Simulation summary

Crystal	Space group	Functional	Result
Ba7Ge3N2	Cmmm	r²SCAN	solar absorptivity of the opaque material 60 %; fraction of daylight transmitted by a 10-nm-thick film 33 %; energy width ΔE of the hyperbolic window 0.00 eV; average interband ε₂ between 800 and 2500 nm 8.7
KLiMnO2	C2/m, #12	r²SCAN+U shifted to the HSE06 gap	n (E ∥ a, λ = 589 nm) 1.82; refractive index at 589 nm for light polarized at 3° to b 1.84; refractive index at 589 nm approximately along c* 1.84
Zr6MoRh	I4/mmm, #139	r²SCAN	optical reflectivity R at 450 nm 56 %; optical reflectivity R at 550 nm 58 %; optical reflectivity R at 633 nm 57 %; optical reflectivity R at 650 nm 56 %
CaLaPd2In4	Amm2	r²SCAN	distance between the nearest palladium and indium atoms 2.76 angstrom; distance between the nearest calcium and palladium atoms 2.96 angstrom; distance between the nearest lanthanum and palladium atoms 2.96 angstrom